DFT results

With r2SCAN+rVV10, we obtain for amorphous Si60La19Al11B10 oxynitride with 53% N (remark: a learned potential made the glass) a density of 3.713 g/cm³, a Young's modulus of 125.365 GPa, a mean coordination of the cations of 4.496, a mean bond length of 1.968 Å and a formation energy of -2.085 eV/atom.
With r2SCAN+rVV10, we obtain for non-crystalline BiNbTeOx (Bi:Nb:Te = 16:15:69) (remark: a learned potential made the glass) a density of 5.904 g/cm³, a Young's modulus of 50.731 GPa, a mean coordination of the cations of 4.551, a mean bond length of 2.043 Å and a formation energy of -1.446 eV/atom.
Calculations on non-crystalline Ge–As–Te–Se (36 at.% Ge, 20 at.% As, 19 at.% Te and 25 at.% Se) with r2SCAN+rVV10 (remark: a learned potential made the glass) yield a density of 4.890 g/cm³, a Young's modulus of 26.938 GPa, a mean coordination of 2.913, a mean bond length of 2.511 Å and a formation energy of -0.022 eV/atom.
Calculations on non-crystalline AlSiLaOx (Al:Si:La = 54:36:10) with r2SCAN+rVV10 (remark: a learned potential made the glass) yield a density of 3.176 g/cm³, a Young's modulus of 95.934 GPa, a mean coordination of the cations of 4.547, a mean bond length of 1.867 Å and a formation energy of -3.175 eV/atom.